compound	symmetry	system	theory	remark	result
reaction HfCp2NCl* → HfCp2Cl* + N* on Hf/N-terminated HfN(100)	-	-	rev-vdW-DF2	this method puts whole depositions too far uphill	surface reaction energy ΔE, each adsorbate in its own cell 1.75 eV
platinum cluster (n = 5) on a monolayer MoTe2 support	-	putative global minimum, unreacted with the surface	PBEsol	the same calculation in r2SCAN+rVV10 missed its lab check; the program warned about an electronic state	cohesive energy per atom of the adsorbed cluster, including its bonding to the surface, vs. free atoms (positive = bound) 4.56 eV
Si3≡Si• dangling bond near the SiO2/Si(001) interface	-	0.7 Å into the Si from interface 2, total charge +1, reaction: Si-H → bare Si + H in a nearby bond	HISS	one path at one site in one model; the products have a lower arrangement; the same calculation in HSE06 missed its lab check	activation energy for the reverse reaction, E_a,r 0.47 eV
corundum (Al2O3)	-	Os_Al, charge 0, spin 1/2, about C3 symmetry, nucleus: Al with 6 O at 1.84 to 2.03 Å, 2.69 Å from the atom with the most spin	DD-PBE0 on HSE06 geometries	-	²⁷Al C_Q 4.66 MHz; Voronoi atomic spin population ρ 0.002 electrons
cubic Sc2O3	Ia-3	Mg_Sc–v_O, most stable configuration of each charge state	DD-r²SCAN	its two charges lie on unlike sites or axes; not checked against measurements	charge-state transition level (0/+) referenced to the VBM 4.39 eV; pressure coefficient of the (+1/0) transition level relative to the valence band maximum -7 meV/GPa; pressure coefficient of E_C − ε(+1/0) 15 meV/GPa
HfO2	Pca21	N on O's site next to Sc on Hf's site, charge +3, spin 1/2, on the O site with 3 Hf at a mean 2.10 Å, about C1 symmetry, nucleus: O with 1 N at 1.34 Å, 1 Sc at 2.14 Å and 2 Hf at 2.36 to 2.81 Å, 1.34 Å from the atom with the most spin	HSE06	the electron may be partly the host's own	atomic p spin population ρ_p (PAW sphere) 0.151 electrons
Rh	Fm-3m	bromine atoms randomly occupying rhodium lattice sites, 5.8 for every 100 atomic sites of the perfect crystal	PBEsol	-	typical Br–Br nearest-neighbor distance 3.39 Å; typical separation of Br from its nearest Rh neighbour 2.53 Å; typical Rh–Rh nearest-neighbor distance 2.63 Å
reaction Ti(N(CH3)2)2(HCl)N* → Ti(N(CH3)2)2N* + HCl* on N/Ti-terminated TiN(100)	-	-	optB88-vdW//rev-vdW-DF2	the same calculation in rev-vdW-DF2 missed its lab check; only an estimate, as no saddle converged; a reactant or product has no intact minimum	activation barrier relative to the adsorbed reactant 0.53 eV
hydroxylated wurtzite ZnO(0001) (5.6 bridging OH/nm²)	-	C atom (in C4H10AlO; bonded to 3 H and C; one of 2 alike) of the adsorbed product of the step O-H* + AlMe2(OiPr) → O-AlMe(OiPr)* + CH4, surface coverage 0.92 nm⁻²	r²SCAN ΔSCF on r²SCAN+rVV10 geometries	not checked against measurements; the slab has an unscreened polarization field; the product may have lower forms	C 1s core-level shift (CLS) referenced to the C atom with 3 H and one C as neighbors in an isolated AlMe2(OiPr) molecule -1.97 eV; initial-state part of the C 1s shift (relative to C bonded to 3 H and C in gaseous AlMe2(OiPr)) -0.69 eV; final-state (screening) contribution to the C 1s core-level binding-energy shift relative to C bonded to 3 H and C in gaseous AlMe2(OiPr) -1.28 eV
OsAl	Pm-3m	freestanding 3.03-nm-thick (111)-oriented thin film, 35 atomic planes, both outermost planes Al, [1-21] transport at 300 K	r2SCAN	not checked against measurements	conductance per unit width in the ballistic limit 34.4 G₀/nm; area-normalized ballistic conductance 0.880 ×10¹⁵ S/m²; ratio of ballistic conductance per cross-sectional area to that of the bulk 0.645; σ/σ_bulk (same constant τ) 0.421
a-Y2O3	-	reaction Y-O + H2 → Y-H + H-O of one molecule with one Y-O bond, one representative bond of length 2.29 Å between the attacked Y (bound to 6 O) and the departing O (bound to 4 Y, at 99°, 114° and 120° to the bond)	rev-vdW-DF2 on r²SCAN+rVV10 geometries	the same calculation in r2SCAN+rVV10 missed its lab check on reaction energies; a learned potential made the glass; other bonds change too; the search is unsure in glasses with a metal; the molecule splits at another bond first; the attacked bond doesn't fully break	product-state energy with the free molecule plus empty glass as the zero of energy (negative = more stable) 1.12 eV
A-type La2O3	-	Mn_La, charge +1, spin 3/2, about Cs symmetry, nucleus: Mn with 4 O at 1.76 to 1.83 Å, part of the defect and with the most spin	HSE06	not checked against measurements; this charge is never the stable one	nuclear quadrupole coupling constant of ⁵⁵Mn 71.7 MHz; EFG asymmetry (V_xx − V_yy)/V_zz 0.66
the first transition state in the aqueous cleavage of the Ge-F bond of Ge(OH)3-F by HF2⁻	-	3 further explicit waters, etchant at 1 mol/L, associative path; at this point: Ge-F forms and H transfer	ωB97M-V/SMD//B3LYP-D4	-	Ge-F Wiberg bond order (bond to the leaving group) 0.58; IAO-derived charge of the germanium center 1.81 e; IAO charge q(F) of the leaving atom -0.60 e; Wiberg bond order of the Ge–F bond being formed 0.10
zinc-blende ZnSe	F-43m	B_Se, q = -1, S = 2/2, without phonon–carrier scattering, n_def = 1×10²⁰ cm⁻³	r²SCAN + T-matrix and Boltzmann transport	this method missed its lab check on dopants that give free carriers; leaves out scattering by the defect's spin or reorientation	average defect scattering rate of 0.5 THz phonons from mass contrast alone 0.018 ns⁻¹; average defect scattering rate of 1 THz phonons from mass contrast alone 0.31 ns⁻¹; average defect scattering rate of 1.5 THz phonons from mass contrast alone 1.8 ns⁻¹; average defect scattering rate of 2 THz phonons from mass contrast alone 8.0 ns⁻¹; average defect scattering rate of 3 THz phonons from mass contrast alone 27 ns⁻¹
4H-SiC	P6_3mc	Al_Si–Cl_C, 4H polytype, charge +2, on the Si site with 4 C at 1.88 to 1.89 Å and the C site with 4 Si at 1.89 Å, atom: Cl with 3 Si at 2.27 Å and 1 Al at 2.38 Å, part of the defect	r2SCAN	-	Cl Bader charge q (ground state) -0.95 e
migration of O interstitials along the (131) twin boundary in TiSi2 with the C54 structure	-	conventional cell with a the shortest and c the longest edge	PBEsol	not checked against measurements	barrier height for diffusive migration along [10-1] 1.39 eV; activation energy for in-plane migration normal to [10-1] 1.57 eV; minimum migration barrier over directions, relative to the bulk value 1.04 eV; migration barrier in the easiest direction minus the bulk's, plus the segregation energy -0.14 eV